crystal  space group  case  functional  remark  principal ²⁹Si hyperfine value (smallest in size) [MHz]  principal ²⁹Si hyperfine value (middle in size) [MHz]  principal ²⁹Si hyperfine value (largest in size) [MHz]
zircon-type HfSiO₄  -  Hf-site Sn (Sn_Hf), charge -1, spin 1/2, about D2d symmetry, nucleus: Si with 4 O at 1.61 to 1.63 Å, 3.02 Å from the atom with the most spin, mean of 2 alike  HSE06  this charge is never the stable one; the isotropic part lacks core polarization  1.40  3.60  3.84
Si  -  substitutional N next to substitutional Se (N_Si–Se_Si), charge 0, spin 1/2, about C3v symmetry, nucleus: Si with 4 Si at 2.36 Å, 4.45 Å from the atom with the most spin, mean of 3 alike  HSE06  the cell is far too small for this state; sensitive to the k-mesh; the isotropic part lacks core polarization  -14.7  -14.9  -14.9
4H-SiC  -  C-site N next to a Si-on-C antisite (N_C–Si_C), 4H polytype, charge 0, spin 1/2, on the hexagonal site of C and the quasi-cubic site of C, about Cs symmetry, nucleus: Si with 4 Si at 2.15 to 2.19 Å, part of the defect, 2.17 Å from the atom with the most spin  HSE06  this charge is never the stable one; rough, as it's sensitive to the k-mesh; the isotropic part lacks core polarization  -25.0  -26.9  -30.1
alpha-quartz SiO₂  P3₂21  Si-site Hf next to Si-site Mg (Hf_Si–Mg_Si), charge -1, spin 1/2, about C1 symmetry, nucleus: Si with 4 O at 1.61 to 1.62 Å, 3.14 Å from the atom with the most spin  HSE06  HSE06, which gave the structure, may spread the hole too far; the isotropic part lacks core polarization  -0.54  0.73  0.75
zinc-blende SiGe  -  Si-site Cd (Cd_Si), an ordered alloy, charge -1, spin 1/2, about Cs symmetry, nucleus: Si with 4 Ge at 2.39 to 2.41 Å, 6.2 Å from the atom with the most spin, mean of 2 alike  HSE06  sensitive to the k-mesh; the isotropic part lacks core polarization  -6.20  -6.61  -17.4
beta-Si₃N₄  P6₃/m  Si-site Hf next to a missing N atom (Hf_Si–V_N), charge 0, spin 1/2, on the N site with 3 Si at a mean 1.73 Å, about Cs symmetry, nucleus: Si with 3 N at 1.75 Å, 2.76 Å from the atom with the most spin  HSE06  the isotropic part lacks core polarization  -327  -328  -397